Formula	Space group	Case	Functional	Result
AuPbLiSe₂	P2/c, No. 13	recoil-free γ-ray resonance absorption by gold-197	r2SCAN+rVV10	gold quadrupole splitting Δ -5.19 mm/s; principal component of the electric field gradient at the gold site -48.9 ×10²¹ V/m²; Au quadrupolar asymmetry parameter η_Q 0.06
AlGaIr	Pnma, No. 62	recoil-free γ-ray resonance absorption by iridium-193	r²SCAN	iridium quadrupole splitting Δ -3.18 mm/s; principal component of the electric field gradient at the iridium site -20.6 ×10²¹ V/m²; Ir quadrupolar asymmetry parameter η_Q 0.05
Bi₂IrSc₄	I4/mcm, No. 140	recoil-free γ-ray resonance absorption by iridium-193	r²SCAN	iridium quadrupole splitting Δ -3.23 mm/s; principal component of the electric field gradient at the iridium site -21.0 ×10²¹ V/m²; Ir quadrupolar asymmetry parameter η_Q 0.00
CaIrO₃ (calcium iridate)	P6₃22, No. 182	recoil-free γ-ray resonance absorption by iridium-193	r²SCAN	iridium quadrupole splitting Δ 3.77 mm/s; principal component of the electric field gradient at the iridium site 24.4 ×10²¹ V/m²; Ir quadrupolar asymmetry parameter η_Q 0.00